Calculated properties

compound, symmetry, case, functional, remark, result
MoTa2Ti6, P-3, -, SevenNet-l3i5 (machine-learned potential), doubtful, volume 17 Å³ per atom
CaNb2O6Sr, I-42m, "substitutional Bi impurity at the Ca site (Bi_Ca), 1 in 4", r2SCAN+SOC, -, substitution energy 5.2 eV
Sr2ZnNBi, P21/m, "Si substituting for Bi, 1 in 6", HSE06, -, computed widest gap near the Fermi level 0.415 eV; computed gap between filled and empty levels 0.000 eV
Al2Ir2MgNiZr3, Amm2, -, HSE06, -, density of states within about 0.4 eV of the Fermi level 0.519 states/eV per atom
BaRh2Sb, R-3m, "(10-10) facet, 7.8 Å film", HSE06, doubtful: it includes the strain energy of another functional's geometry, surface energy 1.1 J/m²
Ag15BiIn4, P4/mmm, -, r²SCAN, -, lattice constant a 4.205 Å; lattice constant c 21.24 Å
CaLu2O4, Fd-3m, "neutral Lu vacancy (V_Lu), 28-atom cell, from the pure elements", MACE-MPA-0 (machine-learned potential), -, formation energy 12.7 eV
CaGa4NiPd2, R-3m, "substitutional Cu impurity at the Pd site (Cu_Pd), 1 in 8", r²SCAN, -, density of states within about 0.4 eV of the Fermi level 0.366 states/eV per atom
IrO12Sc6, R-3, "neutral Ir interstitial (Ir_i), 38-atom cell", r²SCAN, -, computed widest gap near the Fermi level 1.681 eV; computed gap between filled and empty levels 0.000 eV
CaGa4V2, I4/mmm, "(1 0 1) facet, 4.0 Å film", HISS, -, density of states within about 0.2 eV of the Fermi level 0.603 states/eV per atom
Hf2S4Se2Zr, -, "substitutional vanadium impurity at the Zr site in a sheet, 1 in 4", HSE06, doubtful: it includes the strain energy of another functional's geometry, substitution energy 2.5 eV
PtSSe, C2/m, "Te substituting for Se (site 1 of 2), 1 in 8", rVV10, doubtful: it relaxed to a cell whose proportions differ from the given one's by over 8%, density of states within about 0.4 eV of the Fermi level 0.207 states/eV per atom
Au3InSn3, R-3, "(10-11) facet, 13.1 Å film", HSE06, doubtful: it includes the strain energy of another functional's geometry, surface energy 0.3 J/m²
Mo8Cr, I4/mmm, -, SevenNet-l3i5 (machine-learned potential), -, bulk modulus 263 GPa
HgSe3Sn2, C2/c, "substitutional As impurity at the Se site (As_Se) (4-fold site), 1 in 12", PBEsol, -, lattice constant a 5.969 Å; lattice constant b 13.87 Å; lattice constant c 17.38 Å; mean distance from the doped site to its 4 nearest neighbours 2.655 Å; change in volume per atom 0.058 %
Bi3InS6, Cmc21, "substitutional Se impurity at the S site (Se_S) (site 1 of 4), 1 in 24", r2SCAN+D3(BJ), doubtful: it includes the strain energy of another functional's geometry, substitution energy 0.3 eV